{"compound": "transition state of the gas-phase protolysis NbCp(CO)4 + HI → NbI(CO)4 + CpH", "system": "singlet pathway", "method": "ωB97X-D3(BJ)", "breaking Nb–C bond length [angstrom]": 2.35, "Mayer bond order for the Nb-C bond being cleaved": 1.85, "breaking H–I bond length [angstrom]": 2.22, "Mayer bond order for the H-I bond being cleaved": 0.43, "bond-forming Nb···I distance [angstrom]": 3.99, "Mayer bond order of the developing niobium–iodine bond": 0.15}
{"compound": "gas-phase ligand exchange NbH3Cp2 + AlH3 → NbH4Cp + AlH2Cp", "method": "ωB97X-D3(BJ)", "Nb–C bond distance (reacting bond, first reactant) [angstrom]": 2.37, "Nb–C Mayer bond order in the first reactant (reacting bond)": 2.02, "Hirshfeld stockholder charge of the first reactant's niobium atom [e]": 0.41, "separation between the Al and H atoms of the second reactant's reacting bond [angstrom]": 1.59, "MBO of the reacting Al–H bond in reactant 2": 0.95, "Hirshfeld charge of the aluminum atom in the second reactant [e]": 0.49}